Computed values

Task: estimate the DD-RSH-CAM result for chromium replacing scandium in cubic scandium sesquioxide (Ia-3) (Wyckoff 8a site, 6-fold coordinated by O, mean neighbour distance 2.12 Å).
Answer: nearest-neighbour Cr–O distance, charge state -1 2.10 Å and off-centre displacement of the Cr atom at charge -1 0.00 Å

Q: What does DD-RSH-CAM give for a chromium interstitial defect in monoclinic zirconium(IV) oxide (P2₁/c)?
A: The nearest-neighbour Cr–O distance, charge state +4 is 1.79 Å, the nearest-neighbour Cr–O distance, charge state +3 is 1.89 Å, the nearest-neighbour Cr–O distance, charge state +2 is 1.94 Å, the nearest-neighbour Cr–O distance, charge state +1 is 1.97 Å, the nearest-neighbour Cr–O distance, charge state 0 is 1.97 Å and the nearest-neighbour Cr–O distance, charge state -1 is 1.99 Å.

Q: What does r2SCAN give for chromium replacing gallium in IGZO (ZnInGaO₄) (R3m)?
A: The nearest-neighbour Cr–O distance, charge state 0 is 1.92 Å and the off-centre displacement of the Cr atom at charge 0 is 0.04 Å.

Task: estimate the r2SCAN result for chromium replacing magnesium in magnesium aluminium oxide spinel (Fd-3m).
Answer: nearest-neighbour Cr–O distance, charge state +4 1.65 Å, off-centre displacement of the Cr atom at charge +4 0.01 Å, nearest-neighbour Cr–O distance, charge state +3 1.71 Å, off-centre displacement of the Cr atom at charge +3 0.01 Å, nearest-neighbour Cr–O distance, charge state +1 1.89 Å and off-centre displacement of the Cr atom at charge +1 0.04 Å

Task: estimate the HSE06 result for chromium replacing hafnium in hafnium zirconate (HfZrO₄) (Cmmm).
Answer: nearest-neighbour Cr–O distance, charge state +2 1.65 Å, off-centre displacement of the Cr atom at charge +2 0.26 Å, nearest-neighbour Cr–O distance, charge state +1 1.65 Å, off-centre displacement of the Cr atom at charge +1 0.22 Å, nearest-neighbour Cr–O distance, charge state 0 1.92 Å and off-centre displacement of the Cr atom at charge 0 0.01 Å

Q: What does DD-RSH-CAM give for a chromium interstitial defect in argutite (germanium(IV) oxide) (remark: this charge state isn't settled)?
A: The nearest-neighbour Cr–O distance, charge state +3 is 1.84 Å and the nearest-neighbour Cr–O distance, charge state +2 is 1.85 Å.

Task: estimate the DD-RSH-CAM result for a chromium interstitial defect in tetragonal barium metatitanate (P4mm) (remark: the perfect host is probably unstable at 0 K; this charge state isn't settled).
Answer: nearest-neighbour Cr–O distance, charge state +6 1.58 Å, nearest-neighbour Cr–O distance, charge state +3 1.81 Å and nearest-neighbour Cr–O distance, charge state +2 1.94 Å

Q: What does HSE06 give for Cr on W's site beside O on Se's site in free-standing monolayer 2H-WSe2 (remark: such sites, shapes and spins missed their lab check)?
A: The nearest-neighbour Cr–O distance in charge state 0 is 2.01 Å, the Bader charge of the Cr atom in charge state 0 is 1.19 e, the nearest-neighbour O–Cr distance in charge state 0 is 2.01 Å, the Bader charge of the O atom in charge state 0 is -1.16 e, the nearest-neighbour Cr–O distance in charge state -1 is 1.99 Å and the Bader charge of the Cr atom in charge state -1 is 1.21 e.

Q: What does DD-RSH-CAM give for chromium replacing tin in romarchite (tin(II) oxide)?
A: The nearest-neighbour Cr–O distance, charge state 0 is 2.00 Å and the off-centre displacement of the Cr atom at charge 0 is 0.73 Å.

Task: estimate the r2SCAN result for interstitial Cr in tetragonal PbTiO3 (P4mm) (remark: this charge state isn't settled).
Answer: nearest-neighbour Cr–O distance, charge state 0 1.94 Å

Task: estimate the HSE06 result for chromium replacing magnesium in magnesium monoxide (MgO) (Fm-3m).
Answer: nearest-neighbour Cr–O distance, charge state +2 1.92 Å, off-centre displacement of the Cr atom at charge +2 0.00 Å, nearest-neighbour Cr–O distance, charge state 0 2.09 Å and off-centre displacement of the Cr atom at charge 0 0.00 Å

Task: estimate the HSE06 result for chromium replacing hafnium in ferroelectric orthorhombic hafnium(IV) oxide.
Answer: nearest-neighbour Cr–O distance, charge state -1 1.94 Å, off-centre displacement of the Cr atom at charge -1 0.29 Å, nearest-neighbour Cr–O distance, charge state -2 2.03 Å and off-centre displacement of the Cr atom at charge -2 0.20 Å

Task: estimate the HSE06 result for chromium replacing niobium in B-diniobium pentoxide.
Answer: nearest-neighbour Cr–O distance, charge state +1 1.56 Å, off-centre displacement of the Cr atom at charge +1 0.04 Å, nearest-neighbour Cr–O distance, charge state 0 1.56 Å, off-centre displacement of the Cr atom at charge 0 0.08 Å, nearest-neighbour Cr–O distance, charge state -1 1.69 Å and off-centre displacement of the Cr atom at charge -1 0.14 Å

Q: What does HSE06 give for chromium replacing titanium in anatase (titanium(IV) oxide) (remark: this charge state isn't settled)?
A: The nearest-neighbour Cr–O distance, charge state +3 is 1.60 Å, the off-centre displacement of the Cr atom at charge +3 is 0.25 Å, the nearest-neighbour Cr–O distance, charge state +1 is 1.64 Å, the off-centre displacement of the Cr atom at charge +1 is 0.14 Å, the nearest-neighbour Cr–O distance, charge state 0 is 1.78 Å and the off-centre displacement of the Cr atom at charge 0 is 0.09 Å.

Task: estimate the r2SCAN result for a chromium interstitial defect in cassiterite (tin(IV) oxide) (remark: this charge state isn't settled).
Answer: nearest-neighbour Cr–O distance, charge state +4 1.88 Å and nearest-neighbour Cr–O distance, charge state +3 1.90 Å

Q: What does r2SCAN give for chromium replacing titanium in lead zirconate titanate 50/50 (Pb₂ZrTiO₆) (R3m) (remark: this charge state isn't settled)?
A: The nearest-neighbour Cr–O distance, charge state -1 is 1.99 Å and the off-centre displacement of the Cr atom at charge -1 is 0.10 Å.